Computed values

* amorphous boron-nitrogen (54 at.% B and 46 at.% N, ρ = 2.151 g/cm³): r2SCAN+rVV10 (remark: a learned potential made the glass; this method failed its lab check; its conductivities tend to be low) thermal conductivity (Allen-Feldman, 100 K) 0.411 W/mK, thermal conductivity (Allen-Feldman, 150 K) 0.698 W/mK, thermal conductivity (Allen-Feldman, 200 K) 0.980 W/mK, thermal conductivity (Allen-Feldman, 250 K) 1.24 W/mK, thermal conductivity (Allen-Feldman, 400 K) 1.79 W/mK, thermal conductivity (Allen-Feldman, 500 K) 2.03 W/mK
* amorphous WO3, Co on W's site: HSE06 (remark: this method missed its lab check; a learned potential made the glass; only 3 of 6 sites gave a value) 1σ site-to-site variation in the vertical trap level above EV, charge state change -1 to -2 0.24 eV, 1σ site-to-site variation in the vertical trap level above EV, charge state change -2 to -1 0.55 eV
* amorphous In73Zn27 oxide: r2SCAN+rVV10 (remark: a learned potential made the glass) cv (harmonic, 500 K) 0.439 J/(g K), cv (harmonic, 600 K) 0.450 J/(g K)
* amorphous Ge30Sb21Se49: r2SCAN with HSE06's shift (remark: a learned potential made the glass; this method failed a lab check: Tauc gap, between like materials) calculated optical band gap (Tauc) 0.828 eV
* a-Si0.545N0.455:H (23 at.% H, ρ = 2.465 g/cm³): r²SCAN (remark: a learned potential made the glass) static relative permittivity εr 8.310
* amorphous Ta50Bi26Nb24 oxide: r2SCAN+rVV10 (remark: a learned potential made the glass) minimum thermal conductivity at 300 K (Cahill-Pohl model) 0.66 W/mK, Cahill-Pohl minimum thermal conductivity at high temperature 0.70 W/mK, longitudinal acoustic velocity 3.62 km/s, transverse speed of sound 2.00 km/s
* amorphous Mg-doped SiO2 (8 cation % Mg): r²SCAN (remark: a learned potential made the glass) calculated band gap (tail states included) 4.760 eV
* amorphous Sb25Te75: r2SCAN+rVV10 (remark: a learned potential made the glass; this method failed its lab check; its conductivities tend to be low) thermal conductivity (Allen-Feldman, 100 K) 0.155 W/mK, thermal conductivity (Allen-Feldman, 150 K) 0.161 W/mK, thermal conductivity (Allen-Feldman, 200 K) 0.163 W/mK, thermal conductivity (Allen-Feldman, 250 K) 0.164 W/mK, thermal conductivity (Allen-Feldman, 400 K) 0.165 W/mK, thermal conductivity (Allen-Feldman, 500 K) 0.166 W/mK
* Co6Fe3B metallic glass: r²SCAN (remark: a learned potential made the glass) dens. 8.23 g/cm3
* a-GeO2, holes trapped by the film itself: HSE06 (remark: this method missed its lab check; a learned potential made the glass; only 2 of 6 sites gave a value) 1σ site-to-site variation in the vertical trap level above EV, charge state change +2 to +1 0.07 eV
* amorphous As50Te50: HSE06 (remark: a learned potential made the glass) calculated band gap Eg excluding band-tail states 1.424 eV
* an amorphous solid of 98.0% SnO2, 2.0% Sb2O5 by moles: r2SCAN+rVV10 (remark: a learned potential made the glass; this method failed its lab check; its conductivities tend to be low) thermal conductivity (Allen-Feldman, 600 K) 0.946 W/mK